Simulation summary

Task: estimate the r²SCAN+rVV10 with HSE06 band edges result for monolayer α-In2Se3 (tetrahedral In down) on Ag(111) (remark: this method failed a lab check: a barrier's change between two contacts, against spectra).
Answer: φ<sub>Bn</sub> 0.168 eV and φ<sub>Bp</sub> 1.37 eV

Task: estimate the r²SCAN with HSE06 band edges result for Nb2Se on CdS(0001) (remark: this method failed its lab check).
Answer: φ<sub>Bn</sub> -0.21 eV and φ<sub>Bp</sub> 2.38 eV

Q: What does r²SCAN+rVV10 with HSE06 band edges give for a pyrite-type CuS<sub>2</sub>(110) contact to hexagonal WS<sub>2</sub>(0001) (remark: this method failed a lab check: a barrier's change between two metals on one substrate)?
A: The φ<sub>Bn</sub> is 1.36 eV and the φ<sub>Bp</sub> is 0.15 eV.

Q: What does r²SCAN+rVV10 with HSE06 band edges give for I4/mmm TiAl3(001) on Cmce Bi2TeO6(010) (remark: this method failed a lab check: a barrier's change between two metals on one substrate)?
A: The φ<sub>Bn</sub> is 0.86 eV and the φ<sub>Bp</sub> is 2.10 eV.

Task: estimate the r²SCAN+rVV10 with HSE06 band edges result for a tetragonal BaNb<sub>4</sub>O<sub>6</sub>(001) contact to orthorhombic RuAs<sub>2</sub>(101) (remark: this method failed a lab check: a barrier's change between two metals on one substrate).
Answer: φ<sub>Bn</sub> 0.27 eV and φ<sub>Bp</sub> 0.73 eV

Task: estimate the r²SCAN+rVV10 with HSE06 band edges result for the Cu(111)/CaF<sub>2</sub>(111) interface.
Answer: φ<sub>Bn</sub> 4.03 eV

Task: estimate the r²SCAN+rVV10 with HSE06 band edges result for PtSe<sub>2</sub> monolayer in contact with ZrC(100) (remark: this method failed a lab check: a barrier's change between two contacts, against spectra).
Answer: φ<sub>Bn</sub> 0.439 eV and φ<sub>Bp</sub> 1.302 eV

Task: estimate the r²SCAN+rVV10 with HSE06 band edges result for the CoAl(110)/LiCl(001) interface.
Answer: φ<sub>Bn</sub> 4.18 eV

Task: estimate the r²SCAN with hybrid band edges, after melting in r²SCAN result for SiO<sub>2</sub>/InGaAs<sub>2</sub> (remark: this method failed its lab check).
Answer: electron injection barrier 4.566 eV and hole injection barrier 4.743 eV

Q: What does r²SCAN with hybrid band edges give for Tm<sub>0.8</sub>Al<sub>0.2</sub>O<sub>1.09</sub>N<sub>0.27</sub>/GaN (remark: a learned potential made the glass; this method failed a lab check: barrier for electrons; 4f levels left out)?
A: The electron injection barrier is 1.401 eV.

Task: estimate the r²SCAN with HSE06 band edges result for Al/In<sub>2</sub>AsP(110) (remark: this method failed a lab check: a barrier's change between two contacts on one III–V crystal; this method failed a lab check: a barrier's change between two nitrides or other such compounds on Si or Ge).
Answer: φ<sub>Bn</sub> -0.12 eV and φ<sub>Bp</sub> 0.87 eV

Q: What does r²SCAN with HSE06 band edges give for W/ZnTe(001) (remark: this method failed a lab check: a barrier's change between two contacts on one III–V crystal; this method failed a lab check: a barrier's change between two nitrides or other such compounds on Si or Ge)?
A: The φ<sub>Bn</sub> is 1.25 eV and the φ<sub>Bp</sub> is 0.71 eV.

Task: estimate the r²SCAN+rVV10 with HSE06 band edges result for an α-Ta(110) contact to rhombohedral Al<sub>4</sub>C<sub>3</sub>(0001) (remark: this method failed a lab check: a barrier's change between two metals on one substrate).
Answer: φ<sub>Bn</sub> 0.80 eV and φ<sub>Bp</sub> 1.35 eV

Task: estimate the r²SCAN+rVV10 with HSE06 band edges result for a cubic AuZn(110) contact to monoclinic Cu<sub>2</sub>SnS<sub>3</sub>(010) (remark: this method failed a lab check: a barrier's change between two metals on one substrate).
Answer: φ<sub>Bn</sub> 0.03 eV and φ<sub>Bp</sub> 0.57 eV

Task: estimate the r²SCAN with HSE06 band edges result for NiGe/InGaP<sub>2</sub>(110) (remark: this method failed a lab check: a barrier's change between two contacts on one III–V crystal; this method failed a lab check: a barrier's change between two nitrides or other such compounds on Si or Ge).
Answer: φ<sub>Bn</sub> 0.79 eV and φ<sub>Bp</sub> 0.95 eV

Q: What does r²SCAN+rVV10 with HSE06 band edges give for the Rh(001)/B<sub>2</sub>O<sub>3</sub>(01−11) interface?
A: The φ<sub>Bn</sub> is 3.49 eV.

Task: estimate the DFT-HSE06 result for Ga_Ge at the PtGe<sub>2</sub>(100)/Ge(001) interface (1.55×10¹⁴ per cm²) (remark: the Fermi level reaches a band edge; an idealized interface; the same calculation in r2SCAN failed its lab check).
Answer: electron Schottky barrier height 0.85 eV and hole barrier height -0.10 eV

Q: What does r²SCAN+rVV10 with HSE06 band edges give for a fluorite-type PtIn<sub>2</sub>(111) contact to InSe(0001) (P-6m2) (remark: this method failed a lab check: a barrier's change between two metals on one substrate)?
A: The φ<sub>Bn</sub> is -0.26 eV and the φ<sub>Bp</sub> is 1.36 eV.

Q: What does r²SCAN+rVV10 with HSE06 band edges give for a trigonal PtSe<sub>2</sub>(0001) contact to SiO<sub>2</sub>(101) (P4<sub>1</sub>2<sub>1</sub>2) (remark: this method failed a lab check: a barrier's change between two metals on one substrate)?
A: The φ<sub>Bn</sub> is 3.30 eV and the φ<sub>Bp</sub> is 4.25 eV.

Task: estimate the r²SCAN with HSE06 band edges result for ScAs/N-terminated diamond(110) (remark: this method failed its lab check).
Answer: φ<sub>Bn</sub> 2.75 eV and φ<sub>Bp</sub> 2.54 eV

Task: estimate the r²SCAN+rVV10 with HSE06 band edges result for a hexagonal Hf(10-11) contact to tetragonal CdAs<sub>2</sub>(110) (remark: this method failed a lab check: a barrier's change between two metals on one substrate).
Answer: φ<sub>Bn</sub> 0.17 eV and φ<sub>Bp</sub> 0.74 eV

Q: What does r²SCAN with HSE06 band edges give for Bi/AlSb(110) (remark: this method failed a lab check: a barrier's change between two contacts on one III–V crystal; this method failed a lab check: a barrier's change between two nitrides or other such compounds on Si or Ge)?
A: The φ<sub>Bn</sub> is 1.04 eV and the φ<sub>Bp</sub> is 0.54 eV.

Task: estimate the r²SCAN with HSE06 band edges result for PdTe<sub>2</sub>/4H-SiC(000-1) (remark: this method failed its lab check).
Answer: φ<sub>Bn</sub> 1.55 eV and φ<sub>Bp</sub> 1.58 eV

Task: estimate the r²SCAN+rVV10 with HSE06 band edges result for Pm-3m HoHg(100) on Fm-3m LaN(100) (remark: this method failed a lab check: a barrier's change between two metals on one substrate; 4f levels left out).
Answer: φ<sub>Bn</sub> -0.58 eV and φ<sub>Bp</sub> 1.23 eV

Task: estimate the r²SCAN+rVV10 with HSE06 band edges result for a tetragonal CuAl<sub>2</sub>(101) contact to rhombohedral NiCl<sub>2</sub>(0001) (remark: this method failed a lab check: a barrier's change between two metals on one substrate).
Answer: φ<sub>Bn</sub> 1.20 eV and φ<sub>Bp</sub> 3.04 eV

Q: What does r²SCAN+rVV10 with HSE06 band edges give for the TiN(001)/NaCl(110) interface?
A: The φ<sub>Bn</sub> is 1.56 eV.

Q: What does r²SCAN+rVV10 with HSE06 band edges give for a trigonal PtSe<sub>2</sub>(0001) contact to cubic SrTe(100) (remark: this method failed a lab check: a barrier's change between two metals on one substrate)?
A: The φ<sub>Bn</sub> is 1.85 eV and the φ<sub>Bp</sub> is 0.35 eV.

Task: estimate the r²SCAN with HSE06 band edges result for PdSi on AlP(001) (remark: this method failed a lab check: a barrier's change between two contacts on one III–V crystal; this method failed a lab check: a barrier's change between two nitrides or other such compounds on Si or Ge).
Answer: φ<sub>Bn</sub> 0.77 eV and φ<sub>Bp</sub> 1.49 eV

Task: estimate the r²SCAN with HSE06 band edges result for Ta<sub>2</sub>Si/Si(001), with Hf segregated at the interface (remark: this method failed its lab check).
Answer: φ<sub>Bn</sub> 0.28 eV and φ<sub>Bp</sub> 0.84 eV

Task: estimate the r²SCAN+rVV10 with HSE06 band edges result for the Rh(111)/polar orthorhombic hafnia-structured ZrO<sub>2</sub>(110) interface.
Answer: φ<sub>Bn</sub> 2.66 eV

Task: estimate the r²SCAN with HSE06 band edges result for ReSi/Si(111), with Mg segregated at the interface (remark: this method failed its lab check).
Answer: φ<sub>Bn</sub> 0.24 eV and φ<sub>Bp</sub> 0.88 eV

Task: estimate the r²SCAN+rVV10 with HSE06 band edges result for P-6m2 MoP(10-11) on F-43m NbFeSb(110) (remark: this method failed a lab check: a barrier's change between two metals on one substrate).
Answer: φ<sub>Bn</sub> 0.42 eV and φ<sub>Bp</sub> 0.84 eV